Calculated properties

YScAlN3 (Imm2, No. 44) (+2.4% strain applied along the [001] axis) was studied in DFT (LDA) (remark: doubtful: the gap is so narrow that the bands may be inverted), where its average electron effective mass equals 0.28 m₀.

Within WC, SrHfO2F2 (R3m, No. 160) is found to have an average electron effective mass of 1.75 m₀.

Within GLLB-SC, InGaAl4As6 (P3m1, No. 156) is found to have an average electron effective mass of 0.11 m₀.

Within DFT-PBEsol, HfZr2O6 (Immm, No. 71) (at p = 1.5 GPa) is found to have an average electron effective mass of 0.79 m₀.

Within r2SCAN+rVV10, PbSnS2 (P3m1, No. 156) is found to have an average electron effective mass of 0.54 m₀.

Within DFT-PBE, ordered In0.25Sc0.75N (C2/m, No. 12) is found to have an average electron effective mass of 0.47 m₀.

Within DFT-PBE, a sheet of PbBr2 is found to have an average electron effective mass of 0.33 m₀.

An atomically thin sheet of InS (uniaxial strain of +1.5% in the sheet plane, transverse to the shortest primitive vector) was studied in DFT-PBEsol, where its average electron effective mass equals 0.23 m₀.

ScBaPI2 (P-6m2, No. 187) (at p = 6 GPa) was studied in rVV10 (remark: doubtful), where its average electron effective mass equals 0.97 m₀.

ordered W0.25Mo0.75S1.5Se0.5 (Pm, No. 6) (uniaxially strained by +1% along [010], zero transverse strain) was studied in GFN1-xTB (tight binding) (remark: doubtful: it relaxed to a cell whose proportions differ from the given one's by over 8%), where its average electron effective mass equals 0.88 m₀.

Within rSCAN, La2CrAlO6 (R-3, No. 148) is found to have an average electron effective mass of 1.69 m₀.

TiOsTe (F-43m) was studied in DFT-PBE, where its average electron effective mass equals 0.14 m₀.

Within DFT-PBE, Cd4S3Se (P3m1) (-1% biaxial strain in the (0001) plane) is found to have an average electron effective mass of 0.10 m₀.

MgZr2O5 (Cmcm) (at 5 GPa) was studied in BLYP, where its average electron effective mass equals 1.49 m₀.

Within BLYP, ordered Sn1.5Ge1.5N4 (Pm, No. 6) is found to have an average electron effective mass of 0.17 m₀.

ordered CsPbCl2.5Br0.5 (Cmmm, No. 65) was studied in DFT (LDA), where its average electron effective mass equals 0.27 m₀.

SnSi5C6 (R3) (+1.6% biaxial strain in the (0001) plane) was studied in GFN1-xTB (tight binding), where its average electron effective mass equals 0.63 m₀.

Ga3PAs2 (Cc, No. 9) (+2.25% (010) biaxial strain, out-of-plane dimension fixed) was studied in DFT-r2SCAN, where its average electron effective mass equals 0.06 m₀.

Sr3ZrTi2O9 (P-3m1, No. 164) (+2.25% shear, axes [11-20] and [0001]) was studied in optB88-vdW, where its average electron effective mass equals 0.62 m₀.

Within LAK, argutite (GeO2) is found to have an average electron effective mass of 0.25 m₀.

SnC2O6 (C2, No. 5) was studied in DFT-PBEsol, where its average electron effective mass equals 0.66 m₀.

Within PBE+D3(BJ), ZrCl4 (P2/c) (at 6 GPa) is found to have an average electron effective mass of 1.21 m₀.

Within DFT-PBE, AlTaO4 (C2/m, No. 12) is found to have an average electron effective mass of 1.27 m₀.

KTaO3 (Pm-3m) (+2.4% biaxial strain in the (111) plane) was studied in DFT-PBE (remark: doubtful: the result may have an error that comes from the set-up or the analysis), where its average electron effective mass equals 0.42 m₀. In experiments on KTaO3 (Pm-3m), the electron mass is 0.5 m_e (density-of-states, degenerate n-type, Schottky barrier tunnelling).

Within DFT-PBE, LaTiNO2 (Pmma, No. 51) is found to have an average electron effective mass of 0.49 m₀.

Pb7CaZr8O24 (Pm-3m, No. 221) was studied in DFT-PBE, where its average electron effective mass equals 0.34 m₀.

Within DFT (LDA), an atomically thin sheet of SnS2 is found to have an average electron effective mass of 0.36 m₀.

ordered Mg0.25Cd0.5Hg0.25Te (Pm, No. 6) (-0.75% strain applied along the [010] axis) was studied in DFT-PBEsol, where its average electron effective mass equals 0.06 m₀.

Within PW91, Li2CaGeO4 (I-42m, No. 121) (-0.5% equibiaxial strain in (001)) is found to have an average electron effective mass of 0.48 m₀.

GaBAsSb (R3m, No. 160) was studied in DFT-PBEsol, where its average electron effective mass equals 0.30 m₀.

ordered Hf0.5Zr0.5O2 (Pc, No. 7) was studied in DFT-PBE, where its average electron effective mass equals 2.00 m₀.

Within PBEsol+U, ordered MgSn0.5Si0.5O3 (R3, No. 146) is found to have an average electron effective mass of 0.35 m₀.